DFT results

At the HSE12 level, a two-dimensional (2D) nanosheet of SbTeBr (No. 156) (2-layer) shows a calculated energy band gap of 1.11 eV. According to DFT-PBEsol, substitutional Li on the Ag site (6-fold site) in Zr$_{3}$Ag$_{3}$S$_{8}$ (No. 166) (1 in every 6 substituted) has an energy of substitution of -2.16 eV. At the DFT-HSE06 level, a (100) thin film of BaCoSi$_{2}$ (approximately 10 Å thick, indexed in the ordered unit cell, with Sr on the outermost Ba sites) shows an E$_{vac}$ − E$_{F}$ of 3.47 eV. According to DFT-r2SCAN, ordered GaP$_{0.375}$As$_{0.625}$ (No. 160) has a cell length a of 3.950 Å and a cell length c of 77.44 Å. At the DFT-r2SCAN level, the VPd$_{2}$Cu (110) surface (No. 123) (5.8 Å thick) shows a surface energy of 1.97 J m⁻². According to vdW-DF, the Ti$_{2}$W$_{2}$CN (100) surface (No. 119) (6.3 Å thick) has an E$_{vac}$ − E$_{F}$ of 3.62 eV. At the DFT-PBEsol level, substitutional Ge on the Si site in Mn$_{3}$Co$_{4}$Si (No. 139) (1 in every 4 substituted) shows an energy of substitution of 0.82 eV. At the DFT-HSE06 level, a neutral Ge-on-Rh antisite (site 3 of 3) in Sr2Rh5Ge4 (Fmmm) (33-atom cell, from the pure elements) (remark: doubtful: it includes the strain energy of another functional's geometry) shows an E$_{f}$ of 2.55 eV. According to DFT-PBEsol, monoclinic HgMg2TeSSe (Pm) has a mean atomic volume of 27.9 Å3/atom. At the MACE-MPA-0 (machine-learned potential) level, In3Ga2ScN6 (Pmm2) shows a transverse sound velocity v$_{t}$ of the polycrystalline aggregate of 3.024 km s⁻¹ and a Debye temperature from elastic wave velocities of 414.9 K. According to MACE-MPA-0 (machine-learned potential), Hf3TiPt6Ni6 (Fmm2) has a G$_{H}$ of 105.8 GPa, an E$_{Hill}$ of 273.0 GPa, a highest phonon frequency at q = 0 for the cell used in the calculation of 223.9 cm-1, a mixing energy relative to Ti$_{2}$Pt$_{3}$Ni$_{3}$ and Hf$_{2}$Pt$_{3}$Ni$_{3}$ in the Pmmm structure of 6.687 meV/atom, a Hill-averaged Poisson ratio of 0.290 and a v$_{L}$ (polycrystal) of 4.866 km s⁻¹. According to DFT-r2SCAN, the Cs$_{4}$CaF$_{5}$ (001) surface (No. 87) (9.0 Å thick) has a calculated energy band gap of 0.00 eV. According to DFT-HSE06, BaCe$_{2}$ZnS$_{5}$ (No. 140) has a calculated energy separation between the highest filled and lowest empty states of 1.593 eV and a largest local spin magnetic moment μ$_{spin}$ of 0.976 Bohr magnetons. According to DFT-r2SCAN, the SrNiSi$_{2}$ (10-10) surface (No. 166) (6.7 Å thick) (remark: doubtful) has a N(E) within ~0.2 eV of E$_{F}$ of 0.514 states/eV per atom. According to DFT-PBEsol, HfTa$_{2}$Al$_{2}$ (No. 127) has a compression modulus of 161 GPa. According to PET-OMat-S (machine-learned potential), HfZr$_{5}$AlAs$_{2}$ (No. 38) has an enthalpy of formation of -0.67 eV/atom. According to WC, a neutral vanadium monovacancy in a sheet of TiV$_{2}$Se$_{6}$ (calculated in a cell of 27 atoms) has a N(E) within ~0.4 eV of E$_{F}$ of 0.472 states/eV per atom, a degree of spin polarisation around E$_{F}$ of 25.83 %, a total spin moment m$_{s}$ of the cell of 2.77 Bohr magnetons and a largest local spin magnetic moment μ$_{spin}$ of 0.904 Bohr magnetons. According to BEEF-vdW, a (100) film of ZrPd2Al5 (about 10 Å thick (on the ordered crystal's own axes)) has an E$_{vac}$ − E$_{F}$ of 4.65 eV. At the DFT-HSE06 level, a neutral Ta monovacancy (next to 8 Ru, 4 Ta and 2 Ti) in TiTaRu$_{2}$ (No. 65) (24-atom cell, chemical potentials of the pure elements) (remark: doubtful: it includes the strain energy of another functional's geometry) shows an E$_{f}$ of 1.08 eV. According to DFT-PBEsol, the TiWCr$_{2}$N$_{2}$ (110) surface (No. 99) (4.1 Å thick) has a N(E) within ~0.2 eV of E$_{F}$ of 0.687 states/eV per atom. According to DFT-r2SCAN, substitutional Y on the Ti site in corundum-type titanium(III) oxide (No. 167) (1 in every 16 substituted) has an energy of substitution of -0.55 eV. According to DFT-PBEsol, Ag$_{2}$Cu (No. 129) has an enthalpy of formation of 0.05 eV/atom. According to DFT-r2SCAN, the Ta$_{6}$Co$_{7}$ (10-11) surface (No. 166) (4.1 Å thick) has a calculated energy band gap of 0.00 eV. According to DFT-PBEsol, the Cs$_{2}$SnCl$_{2}$I$_{2}$ (100) surface (No. 139) (11.1 Å thick) has an IP of 4.97 eV.